Calculated properties

Within PBEsol ΔSCF on r²SCAN+rVV10 geometries, a surface Ti atom (bonded to 5 O, and to O of the adsorbate; 0.8 Å below the adsorbate-free surface's top heavy atom) beside adsorbed atomic O on clean anatase TiO2(101) surface (adsorbate coverage of 0.86 per nm²) (remark: less sure for a transition metal in a compound) is found to have a ΔEB(Ti 2p3/2) relative to the substrate line of -0.14 eV.